formula & method & minimum distance across the interface d$_{min}$ [Å] & dipole potential step across the interface [eV] \\
\hline
ruthenium diphosphide (101) (Pnnm) with a platinum(100) (Fm-3m) overlayer & r2SCAN+rVV10 & 2.25 & 0.715 \\